Computed values

formula	system	method	remark	relative Gibbs free energy of TS1 (Ge-F bond forming and 2 H transfers, 25 °C, separated reactants set to zero) [kJ mol⁻¹]
GeH(OH)2-GeH3 + HF + H3O⁺ in water, Ge-Ge bond cleavage (cluster model of germanium)	3 further explicit waters, etchant at 1 mol/L, its parts already together, associative path	LC-ωPBE-D3(BJ)/SMD//B3LYP-D4	this method missed its lab check; in ωB97M-V/SMD it lies below a neighboring minimum, so is no barrier from that side	68.5